Computed values

According to hybrid DFT (HSE06), CdRhPdZn (F-43m) has an isotropic Poisson ratio (VRH) of 0.331, a longitudinal acoustic velocity (polycrystalline average) of 4.603 km s⁻¹, a polycrystalline shear wave velocity of 2.316 km s⁻¹ and an elastic Debye temperature θD of 312.0 K. At the HSEsol level, VIr₇ (Fm-3m) shows an isotropic Poisson ratio (VRH) of 0.217, a longitudinal acoustic velocity (polycrystalline average) of 6.052 km s⁻¹, a polycrystalline shear wave velocity of 3.637 km s⁻¹ and an elastic Debye temperature θD of 502.3 K. At the AM05 level, CsLiSO₄ (F-43m) shows an isotropic Poisson ratio (VRH) of 0.281, a longitudinal acoustic velocity (polycrystalline average) of 4.397 km s⁻¹, a polycrystalline shear wave velocity of 2.427 km s⁻¹ and an elastic Debye temperature θD of 311.4 K. At the DFT (PBEsol) level, A15 Ta₃Au shows an isotropic Poisson ratio (VRH) of 0.347, a longitudinal acoustic velocity (polycrystalline average) of 4.260 km s⁻¹, a polycrystalline shear wave velocity of 2.064 km s⁻¹ and an elastic Debye temperature θD of 266.8 K. At the hybrid DFT (HSE06) level, Ti₂Zn (P6₃/mmc) shows an isotropic Poisson ratio (VRH) of 0.325, a longitudinal acoustic velocity (polycrystalline average) of 5.766 km s⁻¹, a polycrystalline shear wave velocity of 2.934 km s⁻¹ and an elastic Debye temperature θD of 388.0 K. According to DFT (PBEsol), IrRh₇ (Fm-3m) has an isotropic Poisson ratio (VRH) of 0.252, a longitudinal acoustic velocity (polycrystalline average) of 6.290 km s⁻¹, a polycrystalline shear wave velocity of 3.623 km s⁻¹ and an elastic Debye temperature θD of 502.2 K. At the DFT (PBEsol) level, BaSrMgMoO₆ (F-43m) shows an isotropic Poisson ratio (VRH) of 0.248, a longitudinal acoustic velocity (polycrystalline average) of 6.535 km s⁻¹, a polycrystalline shear wave velocity of 3.784 km s⁻¹ and an elastic Debye temperature θD of 536.8 K. At the DFT (PBEsol) level, NbV₃C₄ (Pm-3m) shows an isotropic Poisson ratio (VRH) of 0.216, a longitudinal acoustic velocity (polycrystalline average) of 9.763 km s⁻¹, a polycrystalline shear wave velocity of 5.875 km s⁻¹ and an elastic Debye temperature θD of 916.5 K.